DFT results

Compound	Symmetry	System	Method	Remark	Substitutional energy [eV]
WTiSiC3	P3m1	Ge substituting for C (next to 1 Ti and 3 W), 1 in 12	r2SCAN+SOC	-	1.6
pyrite-type PtP2	Pa-3	Te substituting for P, 1 in 32	PET-OMat-S (machine-learned potential)	-	1.6
trigonal GaSnTlF6	P3	Ag_{Sn} center, 1 in 6	r2SCAN+rVV10	doubtful: it includes the strain energy of another functional's geometry	3.0
tetragonal W3Nb	P42/mmc	Mn_{Nb} center, 1 in 8	MACE-MPA-0 (machine-learned potential)	-	0.5
monoclinic ZnHgMg2Te4	Pm	Bi_{Te} center (next to 1 Hg, 1 Mg and 2 Zn), 1 in 16	DFT (LDA)	doubtful: it includes the strain energy of another functional's geometry	1.7
monoclinic Zn2Cd3Se2Te3	Cm	Au_{Cd} center (next to 4 Se), 1 in 9	DFT (r2SCAN)	-	2.3
triclinic Al2MgBa2As4	P-1	Na_{Mg} center, 1 in 4	DFT (PBEsol)	-	0.7
cubic PtRh7	Fm-3m	Ni_{Pt} center, 1 in 4	r2SCAN+rVV10	-	0.4
cubic ZnAuGe	F-43m	Hg_{Au} center, 1 in 8	PET-OMat-S (machine-learned potential)	-	1.1
rhombohedral Y8GeTe3Se3	R-3m	I_{Te} center, 1 in 6	MACE-MPA-0 (machine-learned potential)	-	1.2
monoclinic Cd4BeTe5	Cm	Se_{Te} center (next to 1 Be), 1 in 15	MACE-MPA-0 (machine-learned potential)	-	-0.3
tetragonal NiIrBaSi2	I-4m2	Pt_{Ni} center, 1 in 5	hybrid DFT (HSE06)	-	-1.0
tetragonal Al2Cu2Pd2TiZr	P-4m2	titanium-site vanadium, 1 in 4	r2SCAN+SOC	doubtful: it includes the strain energy of another functional's geometry	1.1
tetragonal VNb3Ta4	P4/mmm	Mo_{Nb} center (14-fold site), 1 in 12	hybrid DFT (HSE06)	-	-0.4
L21 FeCo2Si	-	Ru_{Co} center, 1 in 16	DFT (LDA)	doubtful: it includes the strain energy of another functional's geometry	0.3
orthorhombic MnB	Cmcm	Fe_{Mn} center, 1 in 12	SevenNet-l3i5 (machine-learned potential)	-	0.4
tetragonal In5CoLa	P4/mmm	Zr_{La} center, 1 in 4	hybrid DFT (HSE06)	-	1.2
tetragonal Zn2GeSiN4	I-4	Bi_{Ge} center, 1 in 4	DFT (r2SCAN)	-	4.6
tetragonal Ge3N4	I41/amd	Ru_{Ge} center (6-fold site), 1 in 12	r2SCAN+rVV10	-	1.5
cubic InN	F-43m	P_{N} center, 1 in 16	vdW-DF2	-	0.2
Ta5Te2	-	Nb substituting for Ta (next to 13 Ta and 1 Te) in a sheet, 1 in 20	DFT (PBEsol)	-	0.0
A15 V3Sb	-	Bi_{Sb} center, 1 in 8	MS0	doubtful: it includes the strain energy of another functional's geometry	1.4
Sc2Ir2O7	Fd-3m	Bi substituting for Ir, 1 in 8	DFT (r2SCAN)	-	0.1
tetragonal Al2BeSiN4	I-42m	Ga_{Al} center, 1 in 16	LAK	doubtful: it includes the strain energy of another functional's geometry	1.9
tetragonal Nb2ZrHfSi2	I4mm	Ge_{Si} center (next to 4 Hf, 4 Nb and 1 Zr), 1 in 10	DFT (r2SCAN)	-	0.1
trigonal Ni2YCaAs2	P-3m1	La_{Ca} center, 1 in 4	DFT (r2SCAN)	-	-0.8
MgZn2O3	Pm	Al substituting for Zn (site 4 of 4), 1 in 16	hybrid DFT (HSE06)	doubtful: it includes the strain energy of another functional's geometry	-2.4
orthorhombic Hg2CdSTe2	Imm2	Sb_{Hg} center (next to 4 Te), 1 in 10	r2SCAN+SOC	doubtful: it includes the strain energy of another functional's geometry	1.9
Ta2Ru3Co3	P-4m2	Fe substituting for Co (next to 4 Co, 4 Ru and 4 Ta), 1 in 12	DFT (r2SCAN)	-	-0.8
rhombohedral Bi	R-3m	Sb_{Bi} center, 1 in 32	DFT (r2SCAN)	-	0.0
half-Heusler PdZrGe	-	Nb_{Zr} center, 1 in 8	MACE-MPA-0+D3(BJ) (machine-learned potential)	-	1.5
cubic MoWTa2	Fm-3m	molybdenum-site vanadium, 1 in 8	rSCAN	doubtful: it includes the strain energy of another functional's geometry	0.4